Simulation summary

compound	space group	system	method	remark	result
TaNbN2	P3m1	+2% uniaxial strain along [11-20]	DFT-PBEsol	-	volume 11 Å³ per atom
Ge<sub>2</sub>Sc<sub>2</sub>Te<sub>5</sub>	Cm	-	DFT-PBE	doubtful	electron effective mass 0.82 electron masses
germanium monoxide	-	isolated sheet	DFT-PBE	-	electron affinity 3.2 eV
Zn<sub>8</sub>S<sub>7</sub>Se	P3m1	ε_[0001] = +3%, uniaxial	DFT-PBE	-	computed band gap 1.6 eV
ZnCdPb<sub>2</sub>O<sub>4</sub>	P4mm	-	rev-vdW-DF2	-	computed smallest direct gap 1.582 eV
CoPdSi4	R-3m	-	DFT-r2SCAN	-	lattice constant a 3.842 Å; lattice constant c 39.62 Å; density 5.464 g/cm³; mean distance to the nearest neighbour 2.325 Å; shortest distance from Co to its first shell of neighbours 2.219 Å; longest distance from Co to its first shell of neighbours 2.356 Å
Sn<sub>2</sub>Ti<sub>2</sub>SSe<sub>7</sub>	P3m1	ε_[11-20] = +2.4%, uniaxial	rev-vdW-DF2	-	energy relative to the unstrained cell 3.553 meV/atom; uniaxial stress, positive in tension 2.057 GPa
Al<sub>3</sub>GaO<sub>6</sub>	R3	at 8 gigapascals	DFT-PBEsol	-	lattice constant a 4.785 Å; lattice constant c 12.97 Å; density 4.780 g/cm³; mean distance to the nearest neighbour 1.853 Å; shortest distance from O to its first shell of neighbours 1.847 Å; longest distance from O to its first shell of neighbours 2.074 Å